Simulation summary

aluminum antimonide (F$\bar{4}$3m, No. 216), cleavage along the (100) plane, split across an interplanar gap of 1.54 Å, exposing aluminum on one face and antimony on the opposite face
functional: r2SCAN+rVV10 on r2SCAN geometries
remark: not checked against measurements; the clean faces are a reconstruction, which may need heat to form; may depend on the slab's thickness
Griffith work of fracture after relaxation in a 1×1 in-plane cell (both fracture surfaces together): 3.02 J m⁻²